formula; symmetry; system; method; remark; result
BaRuGeO; P4/nmm; -; r2SCAN+rVV10; -; "ρ 7.15 g/cm³; decomposition energy (negative if stable) 73 meV per atom; cohesive energy per atom 5.44 eV per atom; D(EF) 0.21 per eV per atom"
SbO(AsO₄); C2/c; -; HSE06; -; computed E_gap 4.09 eV
Cs₃Ta₂As₄O₁₂Cl; R3̄; -; r2SCAN; -; enthalpy of formation -2.06 eV per atom
LiCuO2; P21/c; -; r2SCAN; -; "Wulff shape elongation 1.13; flatness of the equilibrium crystal habit 1.33; percentage of total facet area from the dominant form in the equilibrium morphology 32 %; weighted surface energy of the Wulff shape 1.04 J m-2; 5 nm particle formation energy -1.205 eV per atom; equilibrium morphology sphericity 0.92"
RbPd₂Te₂; I4/mmm; -; r2SCAN+rVV10; -; enthalpy of formation -0.56 eV per atom
Pt₁₇Te₃₁; P3m1; -; r2SCAN+rVV10; -; volume per atom 24.4 Å³/atom
Hf2Mo3N6; P63/mcm; -; r2SCAN; -; "ρ 9.88 g/cm³; cohesive energy per atom 6.36 eV per atom; D(EF) 0.433 per eV per atom"
Ba₇Ca₈Ni(O₂)₁₆; P1; -; r2SCAN; -; "ρ 4.32 g/cm³; decomposition energy (negative if stable) 116 meV per atom; cohesive energy per atom 4.59 eV per atom"
YB; R3̄m; -; r2SCAN+D4; -; enthalpy of formation -0.43 eV per atom
half-Heusler lithium zinc arsenide; F4̄3m; -; r2SCAN; -; enthalpy of formation -0.63 eV per atom
Ba₂MgH₆; P6₃mc; -; HSE06; -; computed E_gap 3.94 eV
Ba₂Mg₄Mn₂Rh₃Pd₄; Cm; -; r2SCAN+rVV10; -; net magnetic moment μ 0.00 Bohr magnetons per atom
Sc₂WRe₃; P6₃/mmc; (101̄1)-oriented surface; r2SCAN; -; surface energy per unit area 2.87 J m-2
Ti₄Hg₄Zn₃; I4/mmm; -; r2SCAN; -; computed E_gap 0.00 eV
HgBe3Te4; Pmn21; -; r2SCAN+rVV10; -; "ρ 6.14 g/cm³; decomposition energy (negative if stable) 24 meV per atom; cohesive energy per atom 3.16 eV per atom"
WMo2Ni3Pd3; Pmmn; -; r2SCAN; -; "ρ 11.89 g/cm³; decomposition energy (negative if stable) 86 meV per atom; cohesive energy per atom 5.04 eV per atom; D(EF) 0.74 per eV per atom"
Hf₃Os₂Pb₂; I4/mmm; -; r2SCAN; -; enthalpy of formation -0.38 eV per atom
BeHf4Zr2Cl12; P-1; -; r2SCAN+rVV10; -; enthalpy of formation -1.88 eV per atom
lutetium cobaltite (LuCoO₃); P6₃cm; -; r2SCAN+U; the magnetic order is undecided; "largest atomic magnetic moment 1.89 Bohr magnetons; net magnetization 0.00 T; magnitude of the spin polarization at the Fermi level 0.00 %; E(lowest non-FM order) − E(FM) 0.0 meV per magnetic atom"
SeO3; R-3; -; r2SCAN+rVV10; -; bulk modulus B0 66 GPa
Li₃MgTaO₅; P1̄; neutral vacancy on the Ta sublattice (V(Ta)), Ta-rich conditions; r2SCAN; -; ΔEf 15.66 eV
Ca3CuGa2P3S; R3m; -; r2SCAN; -; "G 52 GPa; Young modulus 125 GPa"
Ag₃Cr₄S₈; R3m; -; r2SCAN; -; "ρ 4.61 g/cm³; decomposition energy (negative if stable) 34 meV per atom; cohesive energy per atom 3.81 eV per atom; D(EF) 0.36 per eV per atom"
BaH₂S₄; P2₁; start: r²SCAN; GW (G₀W₀@r2SCAN); -; computed E_gap 3.07 eV